Calculated properties

* low-cristobalite SiO2(101) (single-silanol coverage: 4.9 nm⁻²), band of the rock of CH3 bonded to N (mixed with the bend of NH bonded to Hf and N; the lower in wavenumber of 2 such; one mode per cell) at the reacting site after the step O-HfCl3* + Me2NNH2 → O-HfCl2(NHNMe2)* + HCl (earlier: HfCl4 binds at O-H and loses Cl as HCl), simulation cell of 1.6 nm²: rev-vdW-DF2 (remark: not checked against measurements; the product may have lower forms) IIR per cell (E ⊥ surface) 0.0 km/mol